compound & symmetry & case & functional & theoretical smallest direct gap [eV] \\
\hline
CsAgPbF6 & P312 & on the lattice of CsNaPbF6 & PBEsol & 0.966 \\
Cs2BaCl2Br2 & I4/mmm & on the lattice of Cs2PbCl2Br2 & r²SCAN & 5.113 \\